Computed values

At the r2SCAN-D4//ωB97X-D3(BJ) level, the reaction MoSF4(g) → MoSF3(g) + F(g) (remark: not checked against measurements) shows a bond dissociation energy at 0 K of 4.74 eV. At the PBE0-D3(BJ)//ωB97X-D3(BJ) level, the gas-phase dissociation ZnH(NMe2) → Zn(NMe2) + H (remark: not checked against measurements) shows a bond dissociation energy at 0 K of 3.34 eV. At the ωB97M-V//ωB97X-D3(BJ) level, the gas-phase dissociation BMe2(NCO) → BMe2 + NCO (remark: not checked against measurements) shows a bond dissociation energy at 0 K of 5.90 eV. At the r2SCAN-D4//ωB97X-D3(BJ) level, the reaction MoCl5(AsH3)(g) → MoCl5(g) + AsH3(g) (remark: not checked against measurements) shows a bond dissociation energy at 0 K of 0.35 eV. According to PBE0-D3(BJ)//ωB97X-D3(BJ), the gas-phase dissociation SiH3(SMe) → SiH2(SMe) + H (remark: not checked against measurements) has a bond dissociation energy at 0 K of 3.59 eV. According to ωB97M-V//ωB97X-D3(BJ), the gas-phase dissociation HfCpH3 → HfCpH2 + H (remark: not checked against measurements) has a bond dissociation energy at 0 K of 3.38 eV. According to r2SCAN-D4//ωB97X-D3(BJ), the gas-phase dissociation WCl3Br → WCl3 + Br (remark: not checked against measurements) has a bond dissociation energy at 0 K of 3.43 eV. According to B2GP-PLYP-D3(BJ)//ωB97X-D3(BJ), the gas-phase dissociation Rh(thd)(CO)2 → Rh(thd)(CO) + CO (thd: 2,2,6,6-tetramethyl-3,5-heptanedionato) (remark: not checked against measurements) has a bond dissociation energy at 0 K of 2.44 eV. According to PBE0-D3(BJ)//ωB97X-D3(BJ), the gas-phase dissociation Rh(allyl)(CO)3 → Rh(allyl)(CO)2 + CO (remark: not checked against measurements) has a bond dissociation energy at 0 K of 0.50 eV. According to CCSD(T)//ωB97X-D3(BJ), the reaction (SiF3)2O(g) → SiF3O(g) + SiF3(g) (parent molecule: hexafluorodisiloxane) (remark: not checked against measurements) has a bond dissociation energy at 0 K of 6.53 eV. According to ωB97M-V//ωB97X-D3(BJ), the gas-phase dissociation V(OMe)4 → V(OMe)3 + OCH3 (remark: not checked against measurements) has a bond dissociation energy at 0 K of 3.36 eV. According to r2SCAN-D4//ωB97X-D3(BJ), the gas-phase dissociation GaMe3(AsH3) → GaMe2(AsH3) + CH3 (remark: not checked against measurements) has a bond dissociation energy at 0 K of 2.95 eV. At the PBE0-D3(BJ)//ωB97X-D3(BJ) level, the gas-phase dissociation ZnH(tBu) → ZnH + tBu (remark: not checked against measurements) shows a bond dissociation energy at 0 K of 2.34 eV. According to r2SCAN-D4//ωB97X-D3(BJ), the gas-phase dissociation SnBr2 → SnBr + Br (remark: not checked against measurements) has a bond dissociation energy at 0 K of 3.42 eV. At the r2SCAN-D4//ωB97X-D3(BJ) level, the gas-phase dissociation TiHF → TiF + H (remark: not checked against measurements) shows a bond dissociation energy at 0 K of 2.74 eV. According to r2SCAN-D4//ωB97X-D3(BJ), the gas-phase dissociation RuCl2(OH) → RuCl(OH) + Cl (remark: not checked against measurements; a ground state's spin is unsure) has a bond dissociation energy at 0 K of 3.02 eV. According to ωB97M-V//ωB97X-D3(BJ), the gas-phase dissociation ZnH(OEt) → ZnH + OEt (remark: not checked against measurements; a structure keeps a stray imaginary mode) has a bond dissociation energy at 0 K of 3.65 eV. At the PBE0-D3(BJ)//ωB97X-D3(BJ) level, the gas-phase dissociation ZnCl(NEt2) → Zn(NEt2) + Cl (remark: not checked against measurements) shows a bond dissociation energy at 0 K of 4.61 eV. According to PBE0-D3(BJ)//ωB97X-D3(BJ), the gas-phase dissociation tBuCOOH → (CH3)3CCO2 + H (parent molecule: pivalic acid) (remark: not checked against measurements) has a bond dissociation energy at 0 K of 4.39 eV. According to ωB97M-V//ωB97X-D3(BJ), the gas-phase dissociation Mo(MeCp)(CO) → Mo(MeCp) + CO (remark: not checked against measurements; a ground state's spin is unsure) has a bond dissociation energy at 0 K of 2.13 eV. At the PBE0-D3(BJ)//ωB97X-D3(BJ) level, the gas-phase dissociation GaBr3(thf) → GaBr3 + THF (thf: tetrahydrofuran) (remark: not checked against measurements) shows a bond dissociation energy at 0 K of 1.09 eV. At the CCSD(T)//ωB97X-D3(BJ) level, the gas-phase dissociation AlH(nBu) → Al(nBu) + H (remark: not checked against measurements) shows a bond dissociation energy at 0 K of 1.99 eV. According to PBE0-D3(BJ)//ωB97X-D3(BJ), the reaction ZrF4(NH3)(g) → ZrF4(g) + NH3(g) (remark: not checked against measurements) has a bond dissociation energy at 0 K of 0.92 eV. According to CCSD(T)//ωB97X-D3(BJ), the reaction ScH2(OH)(g) → ScH(OH)(g) + H(g) (remark: not checked against measurements) has a bond dissociation energy at 0 K of 3.18 eV.